{"compound": "orthorhombic PmUSn3", "space_group": "Pmmn, #59", "method": "DFT (r2SCAN)", "density [g/cm³]": 8.81, "energy above competing phases [meV/atom]": 8, "states at Fermi level [per eV per atom]": 0.55}
{"compound": "orthorhombic LaBiZnO4", "space_group": "Pca21, #29", "method": "r2SCAN+rVV10", "density [g/cm³]": 7.39, "energy above competing phases [meV/atom]": 59, "cohesive energy [eV/atom]": 5.10}
{"compound": "CuNiPd3Se4", "space_group": "P21", "method": "DFT (r2SCAN)", "density [g/cm³]": 7.68, "energy above competing phases [meV/atom]": 65, "cohesive energy [eV/atom]": 3.72, "states at Fermi level [per eV per atom]": 0.41}
{"compound": "V2P", "space_group": "P-62m", "method": "DFT (r2SCAN)", "density [g/cm³]": 5.90, "energy above competing phases [meV/atom]": 25, "cohesive energy [eV/atom]": 5.09, "states at Fermi level [per eV per atom]": 0.35}
{"compound": "triclinic VMoS4F", "space_group": "P-1, #2", "method": "r2SCAN+rVV10", "density [g/cm³]": 3.87, "energy above competing phases [meV/atom]": 105, "cohesive energy [eV/atom]": 4.71, "states at Fermi level [per eV per atom]": 0.08}
{"compound": "Ti6AlSb", "space_group": "Pm-3", "method": "DFT (r2SCAN)", "density [g/cm³]": 5.14, "energy above competing phases [meV/atom]": 27, "cohesive energy [eV/atom]": 4.62, "states at Fermi level [per eV per atom]": 0.66}
{"compound": "trigonal ordered NiHf0.5Zr0.5S3", "space_group": "P3m1, #156", "method": "r2SCAN+rVV10", "density [g/cm³]": 5.03, "cohesive energy [eV/atom]": 5.32, "states at Fermi level [per eV per atom]": 0.256}
{"compound": "orthorhombic MnFeO2(OH)", "space_group": "Pbca, #61", "method": "r2SCAN+U+rVV10", "density [g/cm³]": 4.59, "energy above competing phases [meV/atom]": 43}
{"compound": "cubic La2CuIn", "space_group": "Fm-3m, #225", "method": "DFT (PBEsol)", "density [g/cm³]": 7.05, "energy above competing phases [meV/atom]": 117, "states at Fermi level [per eV per atom]": 1.21}
{"compound": "orthorhombic La3O4F", "space_group": "Cmcm, #63", "method": "DFT (r2SCAN)", "density [g/cm³]": 5.86, "energy above competing phases [meV/atom]": 60, "cohesive energy [eV/atom]": 6.80}
{"compound": "In2IrO5", "space_group": "Pnma", "method": "DFT (r2SCAN)", "density [g/cm³]": 8.59, "energy above competing phases [meV/atom]": 139, "cohesive energy [eV/atom]": 4.64, "states at Fermi level [per eV per atom]": 0.21}
{"compound": "orthorhombic ZnGa(CN2)N", "space_group": "Pmn21, #31", "method": "r2SCAN+rVV10", "density [g/cm³]": 4.54, "energy above competing phases [meV/atom]": 48, "cohesive energy [eV/atom]": 4.77}
{"compound": "triclinic KNiO2", "space_group": "P-1, #2", "method": "DFT (r2SCAN)", "density [g/cm³]": 3.66, "energy above competing phases [meV/atom]": 35, "cohesive energy [eV/atom]": 4.12}
{"compound": "rhombohedral Ni2Fe10O15(SeO3)2", "space_group": "R32, #155", "method": "r2SCAN+U+rVV10", "density [g/cm³]": 5.10, "energy above competing phases [meV/atom]": 18}
{"compound": "tetragonal K2RuO2", "space_group": "P-42m, #111", "method": "DFT (r2SCAN)", "density [g/cm³]": 2.73, "energy above competing phases [meV/atom]": 98, "cohesive energy [eV/atom]": 3.91}
{"compound": "orthorhombic PtAu2MoO6", "space_group": "Pbca, #61", "method": "DFT (r2SCAN)", "density [g/cm³]": 9.91, "energy above competing phases [meV/atom]": 84, "cohesive energy [eV/atom]": 4.47}
{"compound": "monoclinic Tl4O(CO3)", "space_group": "P21/m, #11", "method": "DFT (r2SCAN)", "density [g/cm³]": 8.20, "cohesive energy [eV/atom]": 4.04}
{"compound": "monoclinic Zn3Be2O5", "space_group": "C2, #5", "method": "DFT (r2SCAN)", "density [g/cm³]": 5.15, "energy above competing phases [meV/atom]": 51, "cohesive energy [eV/atom]": 4.74}
{"compound": "orthorhombic La2Zn2S5", "space_group": "Pbam, #55", "system": "without spin polarization", "method": "r2SCAN+rVV10", "density [g/cm³]": 4.88, "cohesive energy [eV/atom]": 4.81}
{"compound": "CaSnTa2O8", "space_group": "C2/c", "system": "no spin", "method": "r2SCAN+rVV10", "density [g/cm³]": 7.44, "cohesive energy [eV/atom]": 6.74}
{"compound": "rhombohedral Sr2CuTaO6", "space_group": "R-3, #148", "method": "r2SCAN+U", "density [g/cm³]": 7.02, "energy above competing phases [meV/atom]": 26}
{"compound": "orthorhombic Sn3O5Te", "space_group": "Pmn21, #31", "method": "r2SCAN+rVV10", "density [g/cm³]": 6.86, "energy above competing phases [meV/atom]": 125, "cohesive energy [eV/atom]": 4.55, "states at Fermi level [per eV per atom]": 0.15}
{"compound": "tetragonal RaTe3", "space_group": "P4bm, #100", "method": "r2SCAN+rVV10", "density [g/cm³]": 7.02, "energy above competing phases [meV/atom]": 16, "cohesive energy [eV/atom]": 3.33}
{"compound": "V2Pd4Cu", "space_group": "Immm", "method": "DFT (r2SCAN)", "density [g/cm³]": 9.95, "energy above competing phases [meV/atom]": 6, "cohesive energy [eV/atom]": 4.50, "states at Fermi level [per eV per atom]": 0.54}
{"compound": "tetragonal RbSiNH4F14", "space_group": "I-4, #82", "method": "DFT (r2SCAN)", "density [g/cm³]": 2.54, "energy above competing phases [meV/atom]": 25, "cohesive energy [eV/atom]": 3.40}
{"compound": "monoclinic Sn2RuSe6", "space_group": "P21/m, #11", "method": "r2SCAN+rVV10", "density [g/cm³]": 6.20, "energy above competing phases [meV/atom]": 59, "cohesive energy [eV/atom]": 3.73}
{"compound": "tetragonal FeGaAl", "space_group": "I4mm, #107", "method": "DFT (r2SCAN)", "density [g/cm³]": 6.53, "energy above competing phases [meV/atom]": 68, "cohesive energy [eV/atom]": 3.82, "states at Fermi level [per eV per atom]": 0.03}
{"compound": "HfMn2C2", "space_group": "P-421m", "method": "DFT (r2SCAN)", "density [g/cm³]": 9.13, "energy above competing phases [meV/atom]": 36, "cohesive energy [eV/atom]": 6.05}
{"compound": "rhombohedral barium carbide (BaC2)", "space_group": "R-3m, #166", "method": "DFT (r2SCAN)", "density [g/cm³]": 4.68, "energy above competing phases [meV/atom]": 421, "cohesive energy [eV/atom]": 5.47, "states at Fermi level [per eV per atom]": 0.44, "experiment": "BaC2 (tetragonal, I4/mmm): density 3.895 g/cm³ (X-ray)"}
{"compound": "orthorhombic Hf2S5", "space_group": "Pmma, #51", "method": "r2SCAN+rVV10", "density [g/cm³]": 5.69, "energy above competing phases [meV/atom]": 10, "cohesive energy [eV/atom]": 5.67}
{"compound": "cubic FePdAl2", "space_group": "Fm-3m, #225", "method": "DFT (r2SCAN)", "density [g/cm³]": 6.77, "energy above competing phases [meV/atom]": 51, "cohesive energy [eV/atom]": 4.52, "states at Fermi level [per eV per atom]": 0.43}
{"compound": "monoclinic Ni3GaAs3", "space_group": "Cm, #8", "method": "r2SCAN+rVV10", "density [g/cm³]": 7.63, "energy above competing phases [meV/atom]": 74, "cohesive energy [eV/atom]": 4.13, "states at Fermi level [per eV per atom]": 0.37}